Computed values

crystal & case & theory & remark & segregation energy from its most stable site in bulk Mo (negative if bound) [eV] \\
\hline
C interstitial at the asymmetric Σ33 ($\bar{2}$ $\bar{1}$3 5)/($\bar{3}$ $\bar{3}$ 2) grain boundary in bcc Mo (misorientation angle 33.6°) & rank 40 among 76 sites, lowest MLIP energy first, solute density 0.72 nm⁻² & RPBE & not checked against measurements & -0.95 \\